{"compound": "Cu1 Sn2", "space_group": "Fm-3m", "system": "(111)-oriented surface, 7.4-Å-thick slab", "method": "r2SCAN+SOC", "surface energy [J/m2]": 0.4}
{"compound": "Ag1 In1 Mg2 Te4", "space_group": "I-42m", "system": "Ge on the In site, 1 out of 4", "method": "PBEsol+D3(BJ)", "remark": "doubtful: it includes the strain energy of another functional's geometry", "substitution energy [eV]": 1.2}
{"compound": "Co1 Ga6 Ni2", "space_group": "P-3m1", "method": "r²SCAN", "volume [Å³/atom]": 15}
{"compound": "Si1 Zr2", "space_group": "I4/mcm", "system": "Pd on the Si site, 1 out of 8", "method": "PBEsol", "substitution energy [eV]": 1.5}
{"compound": "Ba2 C1 I2 N2", "space_group": "C2/m", "system": "(010)-oriented surface, 9.5-Å-thick slab", "method": "PET-OMAD-S (machine-learned potential)", "surface energy [J/m2]": 0.2}
{"compound": "CrIr2Rh", "space_group": "P4/mmm", "system": "neutral Rh vacancy, 32-atom cell, from the pure elements", "method": "AM05", "remark": "doubtful: it includes the strain energy of another functional's geometry", "defect formation energy [eV]": 3.4}
{"compound": "Cl2 Cu2 O5 Te2", "space_group": "P-4", "system": "F on the Cl site, 1 out of 8", "method": "HSE06", "remark": "not the ground state", "substitution energy [eV]": -1.5}
{"compound": "Bi2 Cu1 Pd9", "space_group": "P4/mmm", "system": "neutral antisite Cu on the Bi sublattice, 24-site supercell, all Δμ = 0 relative to the elemental phases", "method": "r²SCAN", "defect formation energy [eV]": 1.2}
{"compound": "Ge3 N8 Si1 Sn2", "space_group": "Pm", "system": "Sb on the Sn site (site 1 of 2), 1 out of 4", "method": "r²SCAN", "substitution energy [eV]": 2.0}
{"compound": "hilgardite-1A (Ca2H2B5O10Cl)", "space_group": "P1", "system": "neutral H vacancy (site 1 of 2), 40-atom cell, from the pure elements", "method": "PBEsol+D3(BJ)", "remark": "doubtful: it includes the strain energy of another functional's geometry", "defect formation energy [eV]": 3.1}
{"compound": "Cd1 Mg1 O5 Zn3", "space_group": "Cm", "system": "neutral Zn vacancy defect (site 2 of 3), 30-site supercell, all Δμ = 0 relative to the elemental phases", "method": "GAM", "defect formation energy [eV]": 5.5}
{"compound": "Ir1 Mn1 Rh1 Si1", "space_group": "F-43m", "method": "PET-OMat-S (machine-learned potential)", "volume [Å³/atom]": 13}
{"compound": "Bi1 Cd1 Cl6 K1", "space_group": "P312", "system": "neutral Cl vacancy defect, 27-site supercell, all Δμ = 0 relative to the elemental phases", "method": "HSE06", "defect formation energy [eV]": 2.8}
{"compound": "Nb2 Si6 Ti1", "space_group": "C222", "method": "PET-OMat-S (machine-learned potential)", "lowest optical phonon at the zone centre (negative if imaginary) [cm⁻¹]": 133.8}
{"compound": "Al1 Co1 Ir1 Pt1", "space_group": "P4mm", "system": "(110)-oriented surface, 3.9-Å-thick slab", "method": "PBEsol", "remark": "doubtful", "spin polarisation near the Fermi level [%]": -40.69}
{"compound": "full-Heusler Ba2AuSb", "method": "PBEsol+D3", "computed smallest direct gap [eV]": 0.884}